{"compound": "SrCe2PN5", "space_group": "I4/mcm", "method": "r2SCAN", "atomic volume [Å³/atom]": 13}